1. Cs₂NiAs₂ (Cmcm, no. 63): HSE06 calculated band gap 1.57 eV
2. YCuSe₂ (P3m1, no. 156): r2SCAN+rVV10 volume 22.8 Å³/atom